compound; space group; theory; remark; Ca2AgBiS4–Ca2AgSbS4 mixing energy (P2/m endmembers as reference) [meV/atom]
Ca4Ag2BiSbS8; C2/m; LDA; doubtful: it includes the strain energy of another functional's geometry; 0.585